First-principles data

formula & symmetry & case & functional & nanoparticle formation energy at a size of 5 nm, from slabs relaxed only with a machine-learned interatomic potential [eV per atom] \\
\hline
Zr$_{2}$Be$_{2}$I & P$\bar{6}$m2 & face: (0 0 1) & PBE, with faces that PET-OMat relaxed and DFT didn't & -0.216 \\
RbTa(BO$_{3}$)$_{2}$ & R$\bar{3}$ & - & r²SCAN, with faces that PET-OMat relaxed and DFT didn't & -2.702 \\
SrUN2 & R-3m & - & r²SCAN, with faces that PET-OMat relaxed and DFT didn't & -1.325 \\
CsCl-type YZn & - & face: (1 0 0) & r²SCAN, with faces that PET-OMat relaxed and DFT didn't & -0.219 \\
KAuF4 & I4/mcm & face: (0 0 1) & r²SCAN, with faces that PET-OMat relaxed and DFT didn't & -1.939 \\
TiSiS & P4/nmm & - & r²SCAN, with faces that PET-OMat relaxed and DFT didn't & -0.978 \\
EuAl$_{2}$Ge$_{2}$ & P$\bar{3}$m1 & face: (0 0 1) & r²SCAN+rVV10, with faces that PET-OMat relaxed and DFT didn't & -0.405 \\
magnesium thioaluminate (MgAl$_{2}$S$_{4}$) & I$\bar{4}$ & - & r²SCAN, with faces that PET-OMat relaxed and DFT didn't & -1.291 \\
double perovskite Ba2MgWO6 & Fm-3m & - & r²SCAN, with faces that PET-OMat relaxed and DFT didn't & -2.904 \\
LiTiTe$_{2}$ & P$\bar{3}$m1 & face: (0 0 1) & r²SCAN+rVV10, with faces that PET-OMat relaxed and DFT didn't & -0.928 \\
fergusonite yttrium niobate & C2/c & - & r²SCAN, with faces that PET-OMat relaxed and DFT didn't & -3.376 \\
GdBC & P$\bar{6}$m2 & face: (0 0 1) & r²SCAN, with faces that PET-OMat relaxed and DFT didn't & -0.237 \\
Gd2CuO4 & I4/mmm & - & r²SCAN, with faces that PET-OMat relaxed and DFT didn't & -2.782 \\
LiCrS2 & P-3m1 & face: (0 0 1) & r²SCAN+rVV10, with faces that PET-OMat relaxed and DFT didn't & -1.234 \\
rhombohedral calcium uranate & - & - & r²SCAN, with faces that PET-OMat relaxed and DFT didn't & -3.409 \\
KGdO$_{2}$ & R$\bar{3}$m & - & r²SCAN, with faces that PET-OMat relaxed and DFT didn't & -2.845 \\
thallium(I) phosphate (Tl$_{3}$PO$_{4}$) & P6$_{3}$ & - & r²SCAN+rVV10, with faces that PET-OMat relaxed and DFT didn't & -1.677 \\
rhodium trifluoride (RhF$_{3}$) & R$\bar{3}$c & - & r²SCAN, with faces that PET-OMat relaxed and DFT didn't & -1.728 \\
KTa(BO$_{3}$)$_{2}$ & R$\bar{3}$ & - & r²SCAN, with faces that PET-OMat relaxed and DFT didn't & -2.701 \\
NiBaO2 & #63 & - & r²SCAN, with faces that PET-OMat relaxed and DFT didn't & -1.985 \\
cubic perovskite barium zirconate & - & - & r²SCAN, with faces that PET-OMat relaxed and DFT didn't & -3.473 \\
thallium hexafluoroantimonate (TlSbF$_{6}$) & R$\bar{3}$ & - & r²SCAN, with faces that PET-OMat relaxed and DFT didn't & -2.464 \\